Computed values

Crystal  Space group  System  Functional  Remark  Result
amorphous In-Zn oxide (In:Zn = 1:5)  -  O atom (bonded to 4 Zn at 1.91 to 2.14 Å), defect-free, quenched sample 5  r²SCAN  such values missed their lab check; a learned potential made the glass  quadrupole coupling C_Q of ¹⁷O 2.86 MHz; field-gradient asymmetry η 0.67
solid Nb(C11H19N2)3Cl2 (C11H19N2 has SMILES CC(C)(C)c1cc(C(C)(C)C)[n-]n1)  -  molecular crystal, space group P21/c, 4 formula units per primitive cell  rev-vdW-DF2  -  density 1.268 g/cm³; lattice constant along the unique axis 37.694 Å
BCl$_3$ adsorbed on single-layer MoSe$_2$ without a substrate  -  coverage 0.66 per nm², intact  HSE06-D3//r2SCAN+rVV10  not checked against measurements  adsorption energy (negative if bound) -0.56 eV
HfZrO$_4$  #7  Si$_{\mathrm{Hf}}$-N$_{\mathrm{O}}$ complex, polar orthorhombic phase, Hf and Zr in alternate (001) planes, charge 0, spin 1/2, on the O site with 2 Hf and 1 Zr at a mean 2.11 Å, about C1 symmetry, nucleus: O with 1 Si at 1.72 Å, 1 Hf at 2.18 Å and 1 Zr at 2.52 Å, 2.4 Å from the atom with the most spin  r2SCAN on HSE06 geometries  this charge is never the stable one; in a test radical the isotropic part was over 25% off the all-electron value  isotropic ¹⁷O hyperfine coupling a -35.3 MHz; axial ¹⁷O hyperfine coupling b (A∥ = a + 2b) -14.2 MHz
excess Rh atom in non-crystalline Al$_2$SiO$_5$  -  charge 0, mean over cells  HSE06 on r2SCAN geometries  not checked against measurements; a learned potential made the glass  barrier to migrate 10 Å from its lowest site 1.94 eV
a-In–Ga–Zn–O with cation ratio In:Ga:Zn = 1:3:2  -  Zn atom (bonded to 5 O; 3.74 Å from the defect) at an O vacancy (charge 0; the missing O was bonded to 2 Ga and 2 Zn; nearest metals Zn at 1.5 Å, Ga at 1.5 Å, Zn at 2.3 Å, Ga at 2.3 Å and Ga at 3.5 Å)  LAK on r2SCAN geometries  such values missed their lab check; a learned potential made the glass  quadrupole coupling C_Q of ⁶⁷Zn 7.1 MHz
ligand-exchange pathway from BBr$_3$ + SiH(CH$_3$)$_3$ to BHBr$_2$ + SiBr(CH$_3$)$_3$ in the gas phase  -  -  r2SCAN-D4//ωB97X-D3(BJ)  not checked against measurements  reaction enthalpy at 298 K -46.5 kJ/mol
sapphire (Al$_2$O$_3$)  -  Zr$_{\mathrm{Al}}$-Y$_{\mathrm{Al}}$ complex, charge 0, spin 1/2, about C3 symmetry, nucleus: Al with 6 O at 1.84 to 2.01 Å, 3.52 Å from the atom with the most spin, mean of 3 alike  r2SCAN on HSE06 geometries  the isotropic part lacks core polarization  isotropic ²⁷Al hyperfine coupling a 3.31 MHz; axial ²⁷Al hyperfine coupling b (A∥ = a + 2b) 0.54 MHz
intermediate in the aqueous cleavage of the Si-O bond of Si(OH)3-OGe(OH)3 (a cluster model of SiGe's oxide) by two HF  -  3 further explicit waters, etchant at 1 mol/L, its parts already together, associative path; at this point: adduct  ωB97M-V/SMD//B3LYP-D4  -  Si-O Wiberg bond order (bond to the leaving group) 0.46; intrinsic atomic orbital charge on the central Si 1.92 e; intrinsic atomic orbital charge on the leaving O -0.90 e; Si-F Wiberg bond order (new bond) 0.50
wurtzite AlN(0001) thin film sandwiched between MoSi$_2$(110) electrodes under short-circuit conditions  -  8 cation planes thick, tetragonal MoSi2 strained to fit the film, abrupt single-domain model, polarized from bottom to top, with one N vacancy in the outermost layer at the bottom interface, one per 75 Å², neutral cell, planes counted from the interface that the polarization points away from  r2SCAN+rVV10  not checked against measurements; an electrode reconstructed  density of states at the Fermi level in cation plane 7 0.0067 per eV per cation; density of states at the Fermi level in cation plane 8 0.021 per eV per cation
transfer of one hydrogen atom from H$_2$O* to the surface, leaving OH*, on Mo(110) initially covered with 2.3 EtCp groups/nm²  -  1.75 nm² cell  optB88-vdW//rev-vdW-DF2  the same calculation in rev-vdW-DF2 missed its lab check on clean surfaces' barriers; the clean surface's cell may differ in width  energy of the transition state less that on the clean surface, both relative to the gas 0.22 eV
bare Pt(111) surface  -  Cl atom (in Cl3W; bonded to W; one of 3 alike) of the adsorbed product of the step WCl4* → WCl3* + Cl* (earlier: WCl5 dissociates at its bond to Cl), coverage 0.94 per nm²  RPBE ΔSCF on r2SCAN+rVV10 geometries  its lab check passed, but had no case like this; the program warned about the relaxation's electronic state; the product may have lower forms  core-level Cl 2p3/2 binding energy (from the Fermi level, calibrated to one measured line) 198.31 eV
amorphous GeSe2  -  one NH3 molecule, at one cell's lowest site, centred 3.22 Å from the nearest atom of the undisturbed glass, closest contact N to Ge 2.15 Å, at rest  r2SCAN+rVV10  a learned potential made the glass; bonds of the glass change  harmonic wavenumber of the guest with the glass held still (highest mode) 3460 cm-1; harmonic wavenumber of the guest with the glass held still (2nd highest mode) 3360 cm-1; harmonic wavenumber of the guest with the glass held still (3rd highest mode) 3280 cm-1; harmonic wavenumber of the guest with the glass held still (4th highest mode) 1610 cm-1; harmonic wavenumber of the guest with the glass held still (5th highest mode) 1590 cm-1; harmonic wavenumber of the guest with the glass held still (6th highest mode) 1230 cm-1
a-In–Ga–Zn–O with cation ratio In:Ga:Zn = 1:1:4  -  Zn atom (bonded to 4 O; 3.84 Å from the defect) at interstitial H (charge +1; as a hydroxyl; nearest metals Zn at 2.4 Å, Zn at 2.4 Å, Zn at 2.5 Å, Zn at 2.7 Å and In at 2.7 Å)  r²SCAN  such values missed their lab check; a learned potential made the glass  quadrupole coupling C_Q of ⁶⁷Zn -7.1 MHz; field-gradient asymmetry η 0.41
clean rutile TiO$_2$ (110) surface  -  ordered monolayer of the thiol C11H25NS (R-SH → RS* + H*, R = 11-aminoundecyl, H* on a surface anion), 3.49 molecules per nm², 2 per cell  rev-vdW-DF2  this kind of calculation missed its lab check; sensitive to the slab's thickness; protons moved, so the layer isn't quite the equation's product  monolayer thickness (from the uncoated surface's top atom to the molecules', not counting H) 9.9 Å
Zr  P63/mmc  cleavage on the (0001) plane, cut between atomic planes 2.58 Å apart  r²SCAN  r2SCAN probably overstates the clean faces' magnetism  traction (at a rigid opening of 0.15 Å) 6.15 GPa; traction (at a rigid opening of 0.3 Å) 10.9 GPa; traction (at a rigid opening of 0.45 Å) 14.3 GPa; traction (at a rigid opening of 0.6 Å) 16.5 GPa; traction (at a rigid opening of 0.8 Å) 18.1 GPa; traction (at a rigid opening of 0.95 Å) 18.4 GPa